## CrNb4Si3 (111) surface (space group I4/mcm, #140), non-spin-polarized
DFT (PBEsol) results
surface energy: 2.6 J/m2

## NiRe (space group P4/mmm, #123)
r2SCAN meta-GGA results
volume: 13 Å³/atom

## AlZnSc (space group Immm, #71)
r2SCAN meta-GGA results
density: 4.29 g/cm³
energy above competing phases: 22 meV/atom
cohesive energy: 3.50 eV/atom
states at Fermi level: 0.57 per eV per atom

## Mg2InSbN4 (space group Pmn21)
strained cells' stresses (r2SCAN) results
longitudinal modulus, as AMSET was given it: 217 GPa

## CaRuO3 (space group Pnma)
r2SCAN meta-GGA results
contrast of the reflectance between polarisations at 633 nm: 2 points
mean ε2 of the transitions between bands from 800 to 2500 nm: 5.1
mean absorption of a small sphere in water from 700 to 1350 nm: 17.4 μm² per μm³
mean absorption of a small sphere in water from 400 to 700 nm: 7.9 μm² per μm³

## Fe8VZr3 (01-18) surface (space group R3m, #160)
r2SCAN meta-GGA results
surface energy: 2.4 J/m2

## YHfF7 (space group P21)
r2SCAN0 results
volume: 15 Å³/atom

## Ti2HfN4 (space group Pnma, #62)
r2SCAN meta-GGA results
shear modulus: 99 GPa
Young's modulus: 257 GPa